Calculated properties

CsSrCO3F (P-6m2), -1% biaxial strain in the (11-20) plane; r2SCAN meta-GGA (remark: doubtful); harmonic mean of the directional hole effective masses: 2.112 m₀
In$_{6}$AuCuPd$_{8}$ (I4/mmm), uniaxially strained by -1% along [100]; DFT (PBEsol); V/N: 16.4 A^3/atom